Simulation summary

initially clean ZrN(100) after adsorption of 1.2 F atoms per nm², simulation cell with a 0.84 nm² cross-section parallel to the surface; r²SCAN+rVV10; Q_Bader (mean) of added F bound to 1 Zr -0.76 e; mean F-Zr bond length for added F bonded to 1 Zr 1.963 angstrom
initially bare monoclinic WO3(001), after replacing 2.8 O per nm² by 2 Cl each, 1.08 nm² cell; r²SCAN+rVV10; Q_Bader (mean) of added Cl bound to 1 W -0.47 e; mean Cl-W bond length for added Cl bonded to 1 W 2.310 angstrom
monolayer H-terminated Ge(110) (one H per top Ge atom) after uptake of a further 1.5 H atoms per nm², simulation cell with a 1.36 nm² cross-section parallel to the surface; r²SCAN+rVV10 (remark: a rebuilt layer, which a real surface needn't reach); Q_Bader (mean) of added H bound to 1 Ge -0.33 e; mean H-Ge bond length for added H bonded to 1 Ge 1.538 angstrom
a-Si2N2O bearing 1.7 NH2, 3.4 OH and 3.4 NH nm⁻², after adsorption of 5.1 HCl nm⁻², simulation cell with a 1.18 nm² cross-section parallel to the surface; r²SCAN+rVV10 (remark: a rebuilt layer, which a real surface needn't reach; one patch of a glass that a learned potential made; the starting surface has a lower form); mean Bader charge (added Cl held by hydrogen bonds alone) -0.77 e